DFT results

formula & space group & system & method & calculated bandgap [eV] \\
\hline
orthorhombic ZrCoSi(001) & Pnma & slab thickness = 14.1 Å & PBEsol & 0.00 \\